CH3NH3SnI3 [Pm] | HSE | computed band gap 0.8 eV